DFT results

## C<sub>18</sub>H<sub>10</sub>Cl<sub>2</sub>O<sub>2</sub>Te<sub>2</sub> in P-1
rVV10 results
hole eff. mass (directional harmonic avg.): 2.618 m_0

## Sn<sub>2</sub>TeO<sub>5</sub> in P-42<sub>1</sub>c
LAK results
hole eff. mass (directional harmonic avg.): 4.451 m_0